Cu1 Li1 Na1 P1 S4 [#82] ((001) in-plane biaxial strain of +0.8%) was studied in DFT (r2SCAN), where its static dielectric constant equals 8.6. Al5P2As3 [I-4m2] (at 6 GPa) was studied in DFT (r2SCAN), where its static dielectric constant equals 9.6.